First-principles data

Calculations on S4 Ti1 V1 in P2/m with LDA (VWN) yield a total magnetic moment per atom of 0.00 μB per atom.

With HSE03, we obtain for an ultrathin sheet of CdCl2-type CoCl$_{2}$ (5-layer) a total magnetic moment per atom of 1.00 μB per atom.

Calculations on Ag3 Co4 Pd1 in R-3m with GGA-PBE yield a total magnetic moment per atom of 0.90 μB per atom.

With GGA-PBE, we obtain for a (001) slab of bcc Fe (thickness t = 11.3 Å) a total magnetic moment per atom of 2.52 μB per atom.

Calculations on Co1 Mn1 O5 Sr2 in P4/mmm with WC yield a total magnetic moment per atom of 0.62 μB per atom.

Calculations on a (110) slab of Co1 Fe2 Pd1 in P4/mmm (thickness t = 5.7 Å) with revPBE yield a total magnetic moment per atom of 2.00 μB per atom.

Calculations on a sheet of MnC2O6 in P21/c (1 layer) with PBE+D3(BJ) yield a total magnetic moment per atom of 0.33 μB per atom.

With GGA-PBEsol, we obtain for the (100) surface of MnFeGaBi in Pmn21 (6.2 Å film) a total magnetic moment per atom of 1.34 μB per atom.

With BLYP, we obtain for Co1 Ni1 Pt2 in Pmmm a total magnetic moment per atom of 0.79 μB per atom.

Calculations on Ga3 O6 Ti1 in R3 with WC yield a total magnetic moment per atom of 0.09 μB per atom.

Calculations on Co1 Hf2 Ni2 Pt1 Si4 in Cm with r²SCAN yield a total magnetic moment per atom of 0.17 μB per atom.

With GGA-PBEsol, we obtain for a (010) slab of Fe4 Ni1 in Fmmm (thickness t = 6.0 Å) a total magnetic moment per atom of 2.33 μB per atom.